DFT results

| formula | space group | system | theory | remark | result |
|---|---|---|---|---|---|
| W2GeSi3 | Amm2, no. 38 | -1.5% biaxial strain in the (100) plane | GGA-PBEsol | - | DOS near E_F (about ±0.2 eV) 0.097 states/eV per atom; strain-induced change in total energy 12.07 meV atom⁻¹; average in-plane normal stress (+ tensile, − compressive) -9.283 GPa |
| NiFeB2 | Pmn2_1, no. 31 | - | WC | doubtful | DOS near E_F (about ±0.2 eV) 0.373 states/eV per atom |